First-principles data

Rb2PbSe2O8 (space group R-3m) by DD-RSH-CAM => calculated band gap 7.27 eV
GaSnSb (space group P-3m1), uniaxial [1-100] strain of +1.5% by DFT-PBEsol => volume 31.1 Å³ per atom
Rb2PtO2 (space group Immm) by SevenNet-l3i5 (machine-learned potential) => volume 19.7 Å³ per atom
BaPt2Zn3 (space group P6/mmm) by DFT-PBEsol => formation energy -0.53 eV per atom
CdHgZn4Se2Te4 (space group P2) by PET-OMat-S (machine-learned potential) => highest zone-centre vibration of the computed cell 191.6 cm⁻¹
MgCuIn (space group F-43m) by optPBE-vdW => elastic constant C44 21.57 GPa, Poisson's ratio (Hill average) 0.317, longitudinal speed of sound in a polycrystal 3.966 km/s, transverse speed of sound in a polycrystal 2.053 km/s, elastic Debye temperature 248.6 K
molybdenum trisulphide (space group Imma), -1% isotropic strain within the (001) plane by DFT (r2SCAN) => volume 19.2 Å³ per atom
Ga2BP3 (space group I-4m2) by DFT (r2SCAN) => formation energy -0.31 eV per atom